Computed values

We ran r2SCAN on HfFeSi (hafnium iron silicide) (space group P4/nmm, tetragonal) and found that its elastic constant C33 is 274.8 GPa, its elastic constant C44 is 74.75 GPa, its Poisson's ratio (Hill average) is 0.260, its longitudinal speed of sound in a polycrystal is 5.353 km/s, its transverse speed of sound in a polycrystal is 3.047 km/s and its elastic Debye temperature is 410.0 K. We ran PBEsol on ScPt2Ga7 (space group I4/mmm) (-2.4% biaxial strain in the (110) plane) and found that its computed band gap is 0.00 eV.